First-principles data

1. Ag₂ZnSnS₄ (silver zinc tin sulfide) (space group I4̄2m): DFT-r2SCAN volume 22.9 Å³/atom
2. ScNiGa₂ (space group Cmcm): DFT-r2SCAN density 6.60 g/cm³, energy above competing phases -44 meV/atom, cohesive energy 4.28 eV/atom, states at Fermi level 0.36 per eV per atom
3. Pd2Ag3Zn (space group P4/mmm): DFT-r2SCAN energy of formation -0.26 eV/atom
4. Ti₂Os₄ZnSi (space group R3̄m): DFT-r2SCAN volume 13.8 Å³/atom
5. Si3BC3P (space group R3m): r²SCAN+rVV10 volume 10.6 Å³/atom
6. VB₃ (space group C2/m), (401̄) surface plane: DFT-r2SCAN surface energy 3.11 J/m2
7. Ca₃IrN₃ (space group Cmcm): DFT-r2SCAN energy of formation -0.83 eV/atom
8. In3S4 (space group Cmmm), (130) surface: DFT-r2SCAN surface energy 0.25 J/m2
9. CaAs₂O₆ (space group P3̄1m): DD-r²SCANH with spin-orbit coupling theoretical band gap 7.40 eV
10. BaGe₂ (barium digermanide) (space group P3̄m1), (101̄1) surface plane: DFT-r2SCAN work function 3.01 eV
11. TlSb (thallium antimonide) (space group Fm3̄m), (211) surface plane: DFT-r2SCAN (remark: perhaps lowered by a distortion) surface energy 0.25 J/m2
12. Te₈S (space group C2), temperature: 300: r²SCAN+rVV10 lattice thermal conductivity along c at 300 K by the Boltzmann equation in r2SCAN 1.20 W/(m K)
13. BeCo2S4 (space group Fd-3m), temperature: 300: Boltzmann equation in the hybrid HSE06 mean lattice thermal conductivity in HSE06 at 300 K 53.3 W/(m K), lattice thermal conductivity in its worst direction at 300 K by the Boltzmann equation in HSE06 53.32 W/(m K), ratio of the best direction's lattice thermal conductivity to the worst's at 300 K by the Boltzmann equation in HSE06 1.00, mean width of the phonons, as a share of their frequency, at 300 K by the Boltzmann equation in HSE06 0.22 %, share of the lattice thermal conductivity that is tunnelling between modes at 300 K by the Boltzmann equation in HSE06 0.63 %
14. Bi4As4O11S (space group Pc): DFT-r2SCAN electronic permittivity by r2SCAN 5.41
15. LiDy₄MgHfTaO₁₂ (space group P1̄): DFT-HSE06 (remark: 4f levels left out) theoretical band gap 5.66 eV
16. SrTa₂O₆ (strontium metatantalate) (space group Amm2): G0W0 from r²SCAN complexity factor of the electrons by G0W0 3.2, electron mass by G0W0, in the lightest direction 0.38 mₑ, electron mass by G0W0, in the heaviest direction 23.9 mₑ, assured complexity factor of the electrons by G0W0 3.2, assured density-of-states mass of the electrons by G0W0 1.69 mₑ
17. TaIr₂B₂ (space group Cc): the RPA on the rivals' mixture (on r²SCAN's orbitals) energy above the rivals' mixture by the RPA 51 meV per atom
18. Sr₂LaAlGe₂O₉ (space group Cmcm): a photodiode's simulation (drift-diffusion, with HSE06's gap and AMSET on r²SCAN's bands) (remark: for evenly absorbed light, since the calculation absorbs none) photodiode bandwidth 0.32 GHz, saturation current density 68.7 A/cm²
19. Bi₃ScS₆ (space group R3̄): Boltzmann equation in r²SCAN+rVV10 share of the lattice thermal conductivity that is tunnelling between modes at 300 K by the Boltzmann equation in r2SCAN 24.22 %, ratio of the best direction's lattice thermal conductivity to the worst's at 300 K by the Boltzmann equation in r2SCAN 1.14, lattice thermal conductivity in its worst direction at 300 K by the Boltzmann equation in r2SCAN 1.25 W/(m K), mean width of the phonons, as a share of their frequency, at 300 K by the Boltzmann equation in r2SCAN 5.35 %, mean lattice thermal conductivity at 300 K by the Boltzmann equation in r2SCAN 1.36 W/(m K)
20. ordered Hf₂Ni₂GaSb₀.₅As₀.₅ (space group I4̄): DFT-r2SCAN density 10.41 g/cm³, energy above competing phases 9 meV/atom, cohesive energy 5.35 eV/atom
21. Dy₂YPbB (space group P4/mmm), (101) surface plane: DFT-r2SCAN work function 2.31 eV
22. Mg₂TiVWN₅ (space group P6₃mc), wavelength: 633, thickness: 10: DFT-r2SCAN reflectance at 633 nm 26 %, plasmonic quality −ε1/ε2 at 633 nm 0.00, lightness L* 59, redness a* 1, yellowness b* -7, chroma C* 7
23. SrAs₂O₆ (space group P3̄1m): HSE06 with spin-orbit coupling where it matters, at 300 K density-of-states mass of the electrons in HSE06 0.46 mₑ
24. CaDyTiNbO₄N₂ (space group P2₁): DFT-r2SCAN energy of formation -2.79 eV/atom